Ca2TiSnO6 [I4/m] was studied in PBEsol+U, where its electron band mass equals 0.63 m0.
Within SevenNet-l3i5 (machine-learned potential), the rutile O2V(100) surface (9.1 Å thick) is found to have a γ_surf of 0.92 J/m2.
the B20 OsSi(001) surface (4.8 Å thick) was studied in vdW-DF2, where its WF equals 5.01 eV.
Within DFT-PBEsol, a niobium atom occupying a vanadium lattice site in C2GaV [R3m, rhombohedral] (1 out of 7) (remark: doubtful) is found to have an a-axis lattice constant of 3.304 Å and a lattice constant c of 15.59 Å.
Within DFT (LDA), an indium atom occupying a silicon lattice site in LiRh2Si2 [P4/mbm, tetragonal] (1 out of 12) (remark: doubtful: it includes the strain energy of another functional's geometry) is found to have an energy of substitution of 1.16 eV.
Within r²SCAN+rVV10, the (110) surface of C [Fd-3m] (8.8 Å film, hydrogen-capped) is found to have an IP of 3.19 eV.
the ReSi4Ta(100) surface [C2/m, monoclinic] (15.8 Å thick) was studied in WC, where its WF equals 5.03 eV.
Within DFT-r2SCAN, the C3TaZr2(10-10) surface [P-3m1, trigonal] (11.2 Å thick) is found to have a theoretical band-gap energy of 0.00 eV.